La8W2Te4SeS (space group C2/m) by DFT (r2SCAN) => mean distance d_avg of the 6 nearest atoms from the W site 2.982 angstrom